DFT results

PBE predicts that chalcopyrite copper gallium selenide ((001) in-plane biaxial strain of +1.5%, no out-of-plane cell relaxation) (remark: without LO-TO splitting) has a maximum zone-center phonon frequency (no LO-TO splitting) of 219 cm^-1. Experimentally, unstrained CuGaSe2 (chalcopyrite, I-42d) has a highest zone-centre phonon of 273 cm⁻¹ (single crystal, E mode, Raman).